Task: estimate the r²SCAN+U result for V2GaO5 (P-1, #2).
Answer: calculated density 5.09 g/cm^3 and decomposition energy ΔE_d (compound minus competing phases) 1 meV atom⁻¹

Task: estimate the PBEsol result for ZnCo5Mg6 (Imma, #74).
Answer: calculated density 4.66 g/cm^3, decomposition energy ΔE_d (compound minus competing phases) 22 meV atom⁻¹ and DOS(E_F) 0.92 per eV per atom

Task: estimate the r²SCAN+rVV10 result for OsRhYS5 (C2/m, #12).
Answer: calculated density 6.29 g/cm^3, decomposition energy ΔE_d (compound minus competing phases) 83 meV atom⁻¹ and atomisation energy per atom 5.34 eV/atom

Task: estimate the r²SCAN+rVV10 result for Co3NbP2 (Pmmn, #59).
Answer: calculated density 7.92 g/cm^3, decomposition energy ΔE_d (compound minus competing phases) -8 meV atom⁻¹, atomisation energy per atom 5.52 eV/atom and DOS(E_F) 0.38 per eV per atom

Q: What does r2SCAN give for Co3V5Y (P-3m1, #164)?
A: The calculated density is 6.94 g/cm^3, the decomposition energy ΔE_d (compound minus competing phases) is 169 meV atom⁻¹, the atomisation energy per atom is 4.61 eV/atom and the DOS(E_F) is 0.74 per eV per atom.

Q: What does r2SCAN give for PtLaSb (F-43m, #216)?
A: The calculated density is 9.47 g/cm^3, the decomposition energy ΔE_d (compound minus competing phases) is 43 meV atom⁻¹ and the atomisation energy per atom is 5.35 eV/atom.

Task: estimate the r²SCAN+U result for Nb2MoO6 (P2/c).
Answer: calculated density 5.84 g/cm^3 and decomposition energy ΔE_d (compound minus competing phases) 72 meV atom⁻¹

Task: estimate the r2SCAN result for TiAu8 (I4/mmm).
Answer: calculated density 17.20 g/cm^3, atomisation energy per atom 3.67 eV/atom and DOS(E_F) 0.509 per eV per atom

Q: What does r2SCAN give for HfMnSn2 (Cmmm)?
A: The calculated density is 8.96 g/cm^3, the decomposition energy ΔE_d (compound minus competing phases) is 165 meV atom⁻¹, the atomisation energy per atom is 4.09 eV/atom and the DOS(E_F) is 0.52 per eV per atom.

Q: What does r2SCAN give for MnMgN2 (R-3m, #166) (spin polarization neglected)?
A: The calculated density is 5.16 g/cm^3, the atomisation energy per atom is 4.05 eV/atom and the DOS(E_F) is 1.439 per eV per atom.

Q: What does r2SCAN give for WN2 (P-6m2, #187) (spin polarization neglected)?
A: The calculated density is 12.32 g/cm^3 and the atomisation energy per atom is 6.21 eV/atom.
In the lab, WN2 (hexagonal) shows a density of 7700 kg/m³, or 7.7 g/cm³.

Task: estimate the r²SCAN+rVV10 result for Ru3Se5F2 (P2_1, #4).
Answer: calculated density 7.03 g/cm^3, decomposition energy ΔE_d (compound minus competing phases) 43 meV atom⁻¹ and atomisation energy per atom 4.39 eV/atom

Q: What does r2SCAN give for Mn3Sb8 (C2/c, #15)?
A: The calculated density is 6.52 g/cm^3, the decomposition energy ΔE_d (compound minus competing phases) is 64 meV atom⁻¹, the atomisation energy per atom is 2.80 eV/atom and the DOS(E_F) is 0.26 per eV per atom.

Task: estimate the r2SCAN result for Cu3Si3B2 (P-1, #2) (spin polarization neglected).
Answer: calculated density 5.01 g/cm^3, atomisation energy per atom 4.66 eV/atom and DOS(E_F) 0.19 per eV per atom

Task: estimate the r2SCAN result for Ni9Ge (Cmmm, #65).
Answer: calculated density 9.28 g/cm^3, decomposition energy ΔE_d (compound minus competing phases) 23 meV atom⁻¹, atomisation energy per atom 4.65 eV/atom and DOS(E_F) 1.00 per eV per atom

Task: estimate the r2SCAN result for Mg3B2O6 (Pnnm, #58).
Answer: calculated density 3.10 g/cm^3, decomposition energy ΔE_d (compound minus competing phases) -11 meV atom⁻¹ and atomisation energy per atom 6.03 eV/atom
Experiment gives it a density of 3.099 g/cm³ (kotoite, calculated from X-ray cell).

Q: What does r2SCAN give for Nb2CaS6 (P-1, #2)?
A: The calculated density is 3.25 g/cm^3, the decomposition energy ΔE_d (compound minus competing phases) is 67 meV atom⁻¹, the atomisation energy per atom is 4.94 eV/atom and the DOS(E_F) is 0.22 per eV per atom.

Task: estimate the r2SCAN result for NiMn3 (P4/mmm, #123).
Answer: calculated density 6.86 g/cm^3, decomposition energy ΔE_d (compound minus competing phases) 3 meV atom⁻¹, atomisation energy per atom 3.73 eV/atom and DOS(E_F) 0.61 per eV per atom

Task: estimate the r2SCAN result for Zn4Fe2Lu (I4/mmm, #139).
Answer: calculated density 8.79 g/cm^3, atomisation energy per atom 2.96 eV/atom and DOS(E_F) 0.536 per eV per atom

Q: What does r2SCAN give for SnY2BaSe6 (P2_1/m, #11)?
A: The calculated density is 5.36 g/cm^3, the decomposition energy ΔE_d (compound minus competing phases) is 62 meV atom⁻¹ and the atomisation energy per atom is 4.56 eV/atom.

Q: What does r²SCAN+rVV10 give for LaGeNbSe5 (P21)?
A: The calculated density is 5.69 g/cm^3, the decomposition energy ΔE_d (compound minus competing phases) is 123 meV atom⁻¹ and the atomisation energy per atom is 4.66 eV/atom.

Task: estimate the r²SCAN+rVV10 result for GaTlSe2 (I-4m2, #119).
Answer: calculated density 6.97 g/cm^3, decomposition energy ΔE_d (compound minus competing phases) 46 meV atom⁻¹ and atomisation energy per atom 3.33 eV/atom
In the lab, GaTlSe2 (C2/c) shows a density of 6.34 g/cm³ (single crystal, 293 K).

Q: What does r2SCAN give for Cr2TiZrGe2 (Pmc2_1, #26)?
A: The calculated density is 6.60 g/cm^3, the decomposition energy ΔE_d (compound minus competing phases) is 53 meV atom⁻¹, the atomisation energy per atom is 4.68 eV/atom and the DOS(E_F) is 0.54 per eV per atom.

Task: estimate the r2SCAN result for Sr2GeS4 (Fd-3m, #227).
Answer: calculated density 3.40 g/cm^3 and atomisation energy per atom 4.16 eV/atom
In the lab, Sr2GeS4 (monoclinic, P21/m) shows a density of 3.56 g/cm³ (calculated from X-ray cell).

Task: estimate the r2SCAN result for AlCuSi2N4 (I-4, #82).
Answer: calculated density 4.29 g/cm^3, decomposition energy ΔE_d (compound minus competing phases) 86 meV atom⁻¹ and atomisation energy per atom 5.57 eV/atom

Task: estimate the HSE06+D3 result for HfSbSiSe6 (P-1, #2).
Answer: calculated density 5.94 g/cm^3

Q: What does r2SCAN give for Cu3Ir18Ta19 (P4/mmm, #123)?
A: The calculated density is 18.91 g/cm^3, the decomposition energy ΔE_d (compound minus competing phases) is 25 meV atom⁻¹, the atomisation energy per atom is 7.85 eV/atom and the DOS(E_F) is 0.67 per eV per atom.

Task: estimate the r2SCAN result for CuZn3O3 (P4/nmm).
Answer: calculated density 6.29 g/cm^3, decomposition energy ΔE_d (compound minus competing phases) 288 meV atom⁻¹, atomisation energy per atom 3.52 eV/atom and DOS(E_F) 0.05 per eV per atom

Task: estimate the r²SCAN+rVV10 result for FeY2S4 (Pnma, #62).
Answer: calculated density 4.16 g/cm^3, decomposition energy ΔE_d (compound minus competing phases) 68 meV atom⁻¹ and atomisation energy per atom 5.52 eV/atom

Task: estimate the r²SCAN+rVV10 result for MgCu2SiTe4 (I-4, #82).
Answer: calculated density 5.22 g/cm^3, decomposition energy ΔE_d (compound minus competing phases) 39 meV atom⁻¹ and atomisation energy per atom 3.42 eV/atom

Task: estimate the r²SCAN+rVV10 result for TiNiYS5 (P3, #143).
Answer: calculated density 3.71 g/cm^3, decomposition energy ΔE_d (compound minus competing phases) 73 meV atom⁻¹, atomisation energy per atom 5.10 eV/atom and DOS(E_F) 0.16 per eV per atom

Task: estimate the r2SCAN result for SnInV4Nb2 (P4/mmm, #123).
Answer: calculated density 7.71 g/cm^3, decomposition energy ΔE_d (compound minus competing phases) 22 meV atom⁻¹, atomisation energy per atom 4.79 eV/atom and DOS(E_F) 0.75 per eV per atom